Calculated properties

ωB97M-V//ωB97X-D3(BJ) run on product-side complex of the vapor-phase ligand exchange MoF5 + Al(N(CH3)2)3 → Mo(N(CH3)2)F4 + Al(N(CH3)2)2F, doublet (remark: not checked against measurements) finished: enthalpy at 298 K relative to the separated reactants = -329.5 kJ/mol
r²SCAN-D4//ωB97X-D3(BJ) run on the reactant complex of the gas-phase protolysis WBr5 + N2H4 → W(NH2NH)Br4 + HBr, doublet (remark: not checked against measurements; strong spin-orbit coupling is left out) finished: enthalpy at 298 K relative to the separated reactants = -121.8 kJ/mol
ωB97M-V//ωB97X-D3(BJ) run on intermediate of the gas-phase ligand exchange Hf(N(CH3)2)4 + SiH2Cl2 → Hf(N(CH3)2)3Cl + SiH2ClN(CH3)2, singlet, with both the old and the new bonds (remark: not checked against measurements) finished: enthalpy at 298 K relative to the separated reactants = -56.4 kJ/mol
r²SCAN-D4//ωB97X-D3(BJ) run on gas-phase IrH(CO)4···Zn(C2H5)2 adduct formed prior to ligand exchange to Ir(C2H5)(CO)4 and ZnH(C2H5), singlet (remark: not checked against measurements) finished: enthalpy at 298 K relative to the separated reactants = -15.6 kJ/mol
ωB97M-V//ωB97X-D3(BJ) run on the product complex of the gas-phase protolysis ReF6 + N2H4 → Re(NH2NH)F5 + HF, doublet (remark: not checked against measurements; spin-contaminated; strong spin-orbit coupling is left out) finished: enthalpy at 298 K relative to the separated reactants = -127.9 kJ/mol
r²SCAN-D4//ωB97X-D3(BJ) run on product complex of the vapor-phase ligand redistribution ZrH2F2 + SiH4 → ZrH3F + SiH3F, singlet (remark: not checked against measurements) finished: enthalpy at 298 K relative to the separated reactants = 76.2 kJ/mol
r²SCAN-D4//ωB97X-D3(BJ) run on the reactant complex of the gas-phase protolysis Cu(iPr-amd) + (CH3)2NNH2 → Cu(CH3N(CH3)NH) + HiPr-amd, singlet; HiPr-amd: N,N'-diisopropylacetamidine, iPr-amd: N,N'-diisopropylacetamidinate (remark: not checked against measurements) finished: enthalpy at 298 K relative to the separated reactants = -152.3 kJ/mol
PBE0-D3(BJ)//ωB97X-D3(BJ) run on gas-phase pre-insertion complex of MoCl5 and GeH2 leading to Mo(GeH2Cl)Cl4, doublet (remark: not checked against measurements) finished: enthalpy at 298 K relative to the separated reactants = -128.3 kJ/mol